Calculated properties

La3FeBi (R3m), +2% biaxial strain in the (0001) plane by r2SCAN meta-GGA => mean density of states in a window of roughly ±0.2 eV centred on EF 0.812 states/eV per atom, strain-induced change in total energy 7.772 meV per atom, average in-plane stress (σxx + σyy)/2 (tensile > 0) 2.069 GPa
Ge1 Mo2 Si1 Ta2 (P4mm) by r2SCAN-L => mean density of states in a window of roughly ±0.2 eV centred on EF 0.722 states/eV per atom
ordered CuS0.5Te0.5 (R3m) by GGA-PBEsol => mean density of states in a window of roughly ±0.2 eV centred on EF 0.774 states/eV per atom, Fermi velocity averaged over the Fermi surface 4.738 10⁵ m/s, elastic constant C11 72.74 GPa, elastic constant C12 75.19 GPa, elastic constant C13 68.49 GPa, elastic constant C33 85.52 GPa
cobalt platinum boride CoPtB2 (Amm2) by DFT-LDA => mean density of states in a window of roughly ±0.2 eV centred on EF 0.430 states/eV per atom, Fermi velocity averaged over the Fermi surface 3.942 10⁵ m/s
Zr-Ag-Al compound Zr2AgAl (P4/mmm) by DFT-LDA => mean density of states in a window of roughly ±0.2 eV centred on EF 0.750 states/eV per atom, Fermi velocity averaged over the Fermi surface 3.798 10⁵ m/s
aluminum boride Al2B (R-3m) by GGA-PBEsol => mean density of states in a window of roughly ±0.2 eV centred on EF 0.270 states/eV per atom, free-carrier plasma energy averaged over all directions 9.280 eV, unscreened plasma energy in the basal plane 9.511 eV, c-axis Drude plasma frequency 8.801 eV, product of resistivity and electron mean free path, averaged over directions 7.357 10⁻¹⁶ Ω m², bulk resistivity × MFP, basal plane 7.088 10⁻¹⁶ Ω m²
ordered W0.4Mo0.6 (I4/mmm) by r2SCAN+D3(BJ)+SOC => mean density of states in a window of roughly ±0.2 eV centred on EF 0.477 states/eV per atom
AuCu4Sn (F-43m) by WC => mean density of states in a window of roughly ±0.2 eV centred on EF 0.361 states/eV per atom